Simulation summary

Q: What does rev-vdW-DF2 give for monoclinic Nb3ReSe8 (space group Cm)?
A: The formation energy per atom is -0.78 eV/atom.